Calculated properties

Compound & Symmetry & Case & Functional & Result \\
\hline
orthorhombic TiGeO$_4$ & Cmmm, orthorhombic & (010) slab, 16.3 Å film & DFT (r2SCAN) & IP 8.01 eV \\
trigonal GaAl$_2$N$_3$ & P3m1, trigonal & neutral vacant Al site (site 4 of 4), 48-atom cell & DFT (r2SCAN) & net μ$_{spin}$ per cell 3 μB; largest single-site spin moment (m$_{max}$) 0.523 μB \\
rhombohedral CdZnSi$_2$O$_6$ & R3, rhombohedral & - & DFT (r2SCAN) & calculated maximum gap around the Fermi energy 3.732 eV; calculated E$_{LUMO}$ − E$_{HOMO}$ 3.732 eV \\
hexagonal Ca$_3$Ag$_3$AsP$_2$ & P$\bar{6}$2c, hexagonal & - & PET-OMat-S (machine-learned potential) & Voigt–Reuss–Hill shear modulus 37.90 GPa; E$_{Hill}$ 94.90 GPa; highest zone-center phonon frequency of the computed cell 252.6 cm⁻¹; mixing energy relative to CaAgP and CaAgAs in the P$\bar{6}$2m structure 4.292 meV per atom \\